Simulation summary

crystal; symmetry; case; theory; remark; formation energy [eV]
TaSiC2; No. 115; neutral silicon vacancy, 32-atom host supercell, chemical potentials taken from the elemental phases; DFT (r2SCAN); -; 5.21
CrPt5P; No. 123; neutral chromium antisite on the platinum site (12-fold site), 28-atom host supercell, chemical potentials taken from the elemental phases; DFT (r2SCAN); doubtful; 0.63
NbCuSe2; P63mc; neutral Cu interstitial, 32-atom cell, from the pure elements; DFT (r2SCAN); -; 1.61
CrAlSe3; Cmc21; neutral Cr interstitial, 30-atom cell, from the pure elements; mBEEF; doubtful: it includes the strain energy of another functional's geometry; 0.92